DFT-LDA gives the (100) surface of GaSn intermetallic (I-4m2, #119) (d_slab = 13.9 Å) a D(E) averaged from about 0.2 eV below to about 0.2 eV above E_F of 0.352 states/eV per atom.
DFT (PBE) gives NbMoN2 (niobium molybdenum nitride) (P-6m2, #187) a D(E) averaged from about 0.2 eV below to about 0.2 eV above E_F of 0.449 states/eV per atom and an average v_F of 3.957 10⁵ m/s.
revPBE gives GeIrPtSi(010) surface (P21/m, #11) (d_slab = 5.4 Å) a D(E) averaged from about 0.2 eV below to about 0.2 eV above E_F of 0.475 states/eV per atom.
BLYP gives the (010) surface of Ta3Mo2 intermetallic (Fmmm, #69) (d_slab = 4.6 Å) a D(E) averaged from about 0.2 eV below to about 0.2 eV above E_F of 1.312 states/eV per atom.
r2SCAN meta-GGA gives rock salt titanium carbide(001) surface (d_slab = 12.9 Å) a D(E) averaged from about 0.2 eV below to about 0.2 eV above E_F of 0.132 states/eV per atom.
r2SCAN meta-GGA predicts that the (010) surface of Nb2AsP (Imm2) (5.1 Å film) has a D(E) averaged from about 0.2 eV below to about 0.2 eV above E_F of 0.915 states/eV per atom.
DFT (PBEsol) predicts that the (11-20) surface of MoTiC2 (molybdenum titanium carbide) (P-6m2, #187) (d_slab = 7.1 Å) has a D(E) averaged from about 0.2 eV below to about 0.2 eV above E_F of 0.543 states/eV per atom.
r2SCAN meta-GGA gives LiRuIn2 (Fm-3m) a D(E) averaged from about 0.2 eV below to about 0.2 eV above E_F of 0.472 states/eV per atom and an average v_F of 6.762 10⁵ m/s.
PBE+SOC gives CsCl-type RuTi(110) surface (d_slab = 10.9 Å) a D(E) averaged from about 0.2 eV below to about 0.2 eV above E_F of 0.692 states/eV per atom.
DFT (PBE) gives the (100) surface of LaCu2Ge2 (I4/mmm) (8.4 Å film) a D(E) averaged from about 0.2 eV below to about 0.2 eV above E_F of 0.504 states/eV per atom.
DFT (PBEsol) gives C3Hf4N(11-20) surface (R-3m, #166) (d_slab = 6.5 Å) a D(E) averaged from about 0.2 eV below to about 0.2 eV above E_F of 0.325 states/eV per atom.
DFT (PBE) predicts that the (100) surface of LaScTe (lanthanum scandium telluride) (P4/nmm, #129) (d_slab = 11.1 Å) has a D(E) averaged from about 0.2 eV below to about 0.2 eV above E_F of 1.149 states/eV per atom.
DFT (PBE) gives TaNbN2 (tantalum niobium nitride) (Imm2, #44) (remark: doubtful) a D(E) averaged from about 0.2 eV below to about 0.2 eV above E_F of 0.062 states/eV per atom.
SCAN predicts that dhcp aluminum(0001) surface (d_slab = 7.1 Å) has a D(E) averaged from about 0.2 eV below to about 0.2 eV above E_F of 0.347 states/eV per atom.
DFT (PBE) gives a (001) slab of palladium monogermanide (thickness ≈ 10 Å, Si substituted for the outermost Ge) (remark: doubtful) a D(E) averaged from about 0.2 eV below to about 0.2 eV above E_F of 0.559 states/eV per atom.
DFT (PBE) predicts that a (0001) film of RuIr (about 9 Å thick ({0001} on the underlying hexagonal axes), with Co for the outermost Ir) has a D(E) averaged from about 0.2 eV below to about 0.2 eV above E_F of 1.321 states/eV per atom, an electron spin polarization in an energy window around E_F of -32.43 % and a highest spin moment of any atom of 1.628 Bohr magnetons.